When a shorted capacitor of wurtzite ZnO (0001) between Ag(111) electrodes (8 cation planes thick, fcc Ag strained to fit the film, abrupt single-domain model) is calculated with r2SCAN+rVV10 (remark: not checked against measurements; a band edge is near the Fermi level in r2SCAN+rVV10, so carriers may spill into the film), the bulk-normalized out-of-plane polarization at the film's midplane is 99 %. When an In atom (bonded to 5 O at 2.08 to 2.29 Å) in a-InGaZnO (In:Ga:Zn = 1:1:2) (quenched structure 8, no defects) is calculated with r2SCAN with semicore states (remark: such values missed their lab check, which had only other elements; a learned potential made the glass), the C_Q(¹¹⁵In) is 271 MHz. We ran harmonic transition-state theory on r2SCAN+rVV10//rev-vdW-DF2 on the reaction Co(CO)₄* → Co(CO)₃* + CO* on Si-terminated CoSi₂(111) precovered with 2.7 N(CH₃)₂ per nm² (1.12 nm² surface supercell) (remark: the same calculation in rev-vdW-DF2 missed its lab check on clean surfaces' barriers; may be too fast, as any rise to the separated fragments isn't counted) and found that its log₁₀ of the forward rate constant kf (s⁻¹) at 200 °C is 8.7, its log₁₀ of the forward rate constant kf (s⁻¹) at 300 °C is 9.4, its log₁₀ of the forward rate constant kf (s⁻¹) at 400 °C is 9.9 and its log10 of the reactive uptake coefficient at 300 °C, excluding site blocking by the layer is 0.0. When an isolated Ni adatom on Ti(0001) under 1.5% biaxial tensile strain is calculated with transition-state theory on r2SCAN+rVV10 (remark: not checked against measurements; the adatom is metastable, as it's lower once it enters or rearranges the surface; the saddle is unconfirmed; the prefactor is assumed, and may be tenfold off; only a scale, as the barrier is under 3 kT), the site-to-site jump frequency per path along the easiest direction at 250 °C is 7.4e+11 s⁻¹ and the site-to-site jump frequency per path along the easiest direction at 400 °C is 1.7e+12 s⁻¹. When one impact of a neutral 25 eV Ar atom on bare monoclinic ZrO2(-111) (incident along the normal, aimed at a point 0.1 Å from the highest Zr atom, on a line that passes 1.71 Å from O at the top and 0.10 Å from Zr 0.9 Å below the top, slab at 0 K, depths below the host's highest atom, negative above it) is calculated with r2SCAN molecular dynamics (remark: one trajectory, not a mean), the projectile dNN (t = 40.9 fs) is 2.36 angstrom, the projectile dNN (t = 55.2 fs) is 2.89 angstrom and the projectile dNN (t = 67.5 fs) is 3.46 angstrom. When a superlattice of alternating (110) layers of perovskite BaTiO₃ and BaSnO₃ (3 and 1 cation planes in turn, stress-free, space group Pmm2) is calculated with DFT-PBEsol (remark: not checked against measurements), the frequency of the lowest optical mode at Γ in the 40-atom cell without LO-TO splitting is 74 cm^-1 and the highest zone-centre optical phonon frequency in the 40-atom cell without LO-TO splitting is 767 cm^-1. When a Si atom (bonded to 3 H and Si, and to O and Hf of the surface) of intact adsorbed Si2H6 on bare, unpassivated (001) surface of the monoclinic polymorph of HfO₂ (surface coverage 0.95 nm⁻²) is calculated with r2SCAN ΔSCF on r2SCAN+rVV10 geometries (remark: not checked against measurements; the surface is metastable, as it has a lower form; at best metastable, as a reacted form is lower; a bond of the surface opens), the Si 2p3/2 binding energy shift relative to Si bonded to 3 H and Si in gas-phase Si₂H₆ is 0.33 eV, the Si 2p3/2 BE shift due to initial-state effects (ref. Si bound to 3 H and Si in Si₂H₆ vapour) is 1.99 eV and the final-state contribution to the Si 2p3/2 core-level shift relative to Si bonded to 3 H and Si in gas-phase Si₂H₆ is -1.66 eV. We ran DFT-r2SCAN on a near-interface Ti–H complex (Ti on the Si site) in Si₄O₅N₂/Si(001) (Si side of interface 1, d = 3.1 Å) (remark: one site in one model; shallow levels aren't counted; the passivant doesn't stay bonded at the defect; includes a wider rearrangement of the stack) and found that its charge state of lowest formation energy with EF at the silicon valence band edge is 1 e and its q(EF = EC), Si is -1 e.